## platinum nitride PtN₂ [Pa3̄]
HSE06 results
total magnetic moment per atom: 0.00 Bohr magnetons per atom

## Cs4TlPb2BiO6 [R3m]
HSE06 results
total magnetic moment per atom: 0.00 Bohr magnetons per atom

## Bi4Te [Cm]
r2SCAN+rVV10 results
total magnetic moment per atom: 0.00 Bohr magnetons per atom

## Al2GeTe [I-42d]
r2SCAN results
total magnetic moment per atom: 0.00 Bohr magnetons per atom

## magnesium telluride MgTe₂ [Pnnm]
r2SCAN+rVV10 results
total magnetic moment per atom: 0.00 Bohr magnetons per atom

## scandium zirconium nitride ScZrN₂ [P3̄m1]
r2SCAN results
total magnetic moment per atom: 0.00 Bohr magnetons per atom

## GeSi [P63mc]
HSE06 results
total magnetic moment per atom: 0.00 Bohr magnetons per atom

## TlGaO2 [P212121]
r2SCAN+rVV10 results
total magnetic moment per atom: 0.00 Bohr magnetons per atom